Calculated properties

With DFT-PBE, we obtain for SiMo₄Ge₇ (Pm) (+1% biaxial strain in the (001) plane) an electronic density of states near the Fermi level (within about 0.4 eV) of 0.151 states/eV per atom, a ΔE vs. the undeformed cell of 3.190 meV per atom and an average in-plane stress (σxx + σyy)/2 (tensile > 0) of 3.200 GPa.